DFT results

tetragonal Ba2NiBiN (#123) was studied in r2SCAN+rVV10, where its interband ε2 at 3 eV equals 10 and its interband ε2 at 5 eV equals 5.8.
Within r2SCAN, tetragonal La2YSi2 (#127) is found to have an interband ε2 at 0.5 eV of 27, an interband ε2 at 0.75 eV of 24, an interband ε2 at 1 eV of 22, an interband ε2 at 1.25 eV of 34, an interband ε2 at 1.5 eV of 22 and an interband ε2 at 2 eV of 17.
Within r2SCAN, tetragonal LaMgAu2Ga (#119) is found to have an interband ε2 at 0.5 eV of 98, an interband ε2 at 0.75 eV of 46, an interband ε2 at 1 eV of 28, an interband ε2 at 1.25 eV of 19, an interband ε2 at 1.5 eV of 20 and an interband ε2 at 2 eV of 12.
Within r2SCAN, Sc4NiRh2Pd (R-3m) is found to have an interband ε2 at 0.5 eV of 81, an interband ε2 at 0.75 eV of 28, an interband ε2 at 1 eV of 12, an interband ε2 at 1.25 eV of 9.0, an interband ε2 at 1.5 eV of 9.5 and an interband ε2 at 2 eV of 7.7.
Within r2SCAN+rVV10, monoclinic Tl3BiTe (#11) is found to have an interband ε2 at 3 eV of 21 and an interband ε2 at 5 eV of 4.6.
orthorhombic In5Sn7 (#25) was studied in r2SCAN, where its interband ε2 at 0.5 eV equals 235, its interband ε2 at 0.75 eV equals 105, its interband ε2 at 1 eV equals 66, its interband ε2 at 1.25 eV equals 47, its interband ε2 at 1.5 eV equals 36 and its interband ε2 at 2 eV equals 21.
orthorhombic CaZn5 (#62) was studied in r2SCAN, where its interband ε2 at 3 eV equals 16 and its interband ε2 at 5 eV equals 4.4.
tetragonal Rh2NbIn (#139) was studied in r2SCAN, where its interband ε2 at 3 eV equals 24 and its interband ε2 at 5 eV equals 8.5.
Within r2SCAN, triclinic LiAg2ZnCl6 (#1) is found to have an interband ε2 at 0.5 eV of 1.3, an interband ε2 at 0.75 eV of 1.9, an interband ε2 at 1 eV of 1.1, an interband ε2 at 1.25 eV of 1.2, an interband ε2 at 1.5 eV of 0.89 and an interband ε2 at 2 eV of 2.1.
Within r2SCAN, orthorhombic Mg2NbIr2 (#65) is found to have an interband ε2 at 3 eV of 16 and an interband ε2 at 5 eV of 11.
Within r2SCAN, SmRu2 (Fd-3m) is found to have an interband ε2 at 0.5 eV of 89, an interband ε2 at 0.75 eV of 69, an interband ε2 at 1 eV of 60, an interband ε2 at 1.25 eV of 55, an interband ε2 at 1.5 eV of 64 and an interband ε2 at 2 eV of 37.
orthorhombic La4PdGe (#59) was studied in r2SCAN, where its interband ε2 at 3 eV equals 12 and its interband ε2 at 5 eV equals 6.4.
Sr2Au6Zn3 (R-3c) was studied in r2SCAN, where its interband ε2 at 3 eV equals 6.4 and its interband ε2 at 5 eV equals 5.4.
Within r2SCAN, tetragonal Ti2Pt9Au (#123) is found to have an interband ε2 at 0.5 eV of 47, an interband ε2 at 0.75 eV of 39, an interband ε2 at 1 eV of 55, an interband ε2 at 1.25 eV of 51, an interband ε2 at 1.5 eV of 43 and an interband ε2 at 2 eV of 36.
Within r2SCAN, LaCu2GeN (Cmcm) is found to have an interband ε2 at 3 eV of 9.8 and an interband ε2 at 5 eV of 7.3.
Within r2SCAN, hexagonal VMoGaC (#186) is found to have an interband ε2 at 0.5 eV of 43, an interband ε2 at 0.75 eV of 38, an interband ε2 at 1 eV of 34, an interband ε2 at 1.25 eV of 25, an interband ε2 at 1.5 eV of 18 and an interband ε2 at 2 eV of 15.
Within r2SCAN, monoclinic Cu2Au7Ga2 (#12) is found to have an interband ε2 at 3 eV of 8.7 and an interband ε2 at 5 eV of 5.6.
Within r2SCAN, tetragonal Sr2Pd3PtAs4 (#115) is found to have an interband ε2 at 0.5 eV of 76, an interband ε2 at 0.75 eV of 43, an interband ε2 at 1 eV of 31, an interband ε2 at 1.25 eV of 29, an interband ε2 at 1.5 eV of 19 and an interband ε2 at 2 eV of 8.5.
hexagonal Pt2B (#194) was studied in r2SCAN, where its interband ε2 at 0.5 eV equals 85, its interband ε2 at 0.75 eV equals 38, its interband ε2 at 1 eV equals 25, its interband ε2 at 1.25 eV equals 19, its interband ε2 at 1.5 eV equals 18 and its interband ε2 at 2 eV equals 15.
Within r2SCAN+rVV10, monoclinic Sb2As (#12) is found to have an interband ε2 at 3 eV of 7.0 and an interband ε2 at 5 eV of 2.0.
Within r2SCAN, hexagonal BaPd4In6 (#187) is found to have an interband ε2 at 3 eV of 8.0 and an interband ε2 at 5 eV of 5.2.
Within r2SCAN, tetragonal Nb3VRu4 (#123) is found to have an interband ε2 at 0.5 eV of 86, an interband ε2 at 0.75 eV of 62, an interband ε2 at 1 eV of 36, an interband ε2 at 1.25 eV of 36, an interband ε2 at 1.5 eV of 34 and an interband ε2 at 2 eV of 30.
Within r2SCAN+U, tetragonal CaLaNiO4 (#107) is found to have an interband ε2 at 0.5 eV of 4.8, an interband ε2 at 0.75 eV of 4.2, an interband ε2 at 1 eV of 4.0, an interband ε2 at 1.25 eV of 6.0, an interband ε2 at 1.5 eV of 3.3 and an interband ε2 at 2 eV of 2.5.
tetragonal La2Pt4Ga3Sb (#115) was studied in r2SCAN, where its interband ε2 at 0.5 eV equals 67, its interband ε2 at 0.75 eV equals 58, its interband ε2 at 1 eV equals 39, its interband ε2 at 1.25 eV equals 26, its interband ε2 at 1.5 eV equals 21 and its interband ε2 at 2 eV equals 13.